First-principles data

Sc8CAs3S3 (#166) by r²SCAN => average atomic basin volume of scandium from Bader analysis 12.4 Å3, average atomic basin volume of carbon from Bader analysis 19.2 Å3, average atomic basin volume of arsenic from Bader analysis 30.9 Å3, average atomic basin volume of sulfur from Bader analysis 27.2 Å3
ThTiAsO (#129) by r²SCAN => average atomic basin volume of thorium from Bader analysis 19.3 Å3, average atomic basin volume of titanium from Bader analysis 13.7 Å3, average atomic basin volume of arsenic from Bader analysis 26.8 Å3, average atomic basin volume of oxygen from Bader analysis 11.8 Å3
CePt3B (#99) by r²SCAN => average atomic basin volume of cerium from Bader analysis 17.5 Å3, average atomic basin volume of platinum from Bader analysis 19.2 Å3, average atomic basin volume of boron from Bader analysis 6.9 Å3
BaAl2Ge2O8 feldspar by r²SCAN => average atomic basin volume of barium from Bader analysis 26.0 Å3, average atomic basin volume of aluminum from Bader analysis 3.6 Å3, average atomic basin volume of germanium from Bader analysis 8.0 Å3, average atomic basin volume of oxygen from Bader analysis 18.6 Å3